Calculated properties

Formula, Case, Method, Remark, "Solute segregation energy, referenced to a substitutional site in bulk Si (negative values favour segregation) [eV]"
Au substituting for Si at the Σ5 (310)[001] symmetric tilt grain boundary in diamond-cubic Si, "substituting for Si 1.0 Å from the boundary plane, charge 0, one solute atom per 0.94 nm²", DFT-r2SCAN, not checked against measurements, -0.25